## monoclinic BaCd2Cs2Te4 (C2/m)
PBEsol results
formation energy: -1.0 eV atom⁻¹

## rhombohedral As4B3Ga2N (R3m)
r²SCAN results
formation energy: 0.2 eV atom⁻¹

## HfSi6CGe6 (Cm)
r²SCAN results
formation energy: 0.2 eV atom⁻¹

## LaIrSi2 (Cmcm)
TM results
remark: doubtful: it includes the strain energy of another functional's geometry
formation energy: -1.0 eV atom⁻¹